Calculated properties

Formula, Theory, Ideal work of separation (W_sep) [J m-2], Shortest interatomic distance across the interface [angstrom], Interfacial dipole energy [eV]
Fm-3m RbF(100) on P63/mmc InGaO3(0001), r2SCAN+rVV10, 0.439, 1.82, -1.21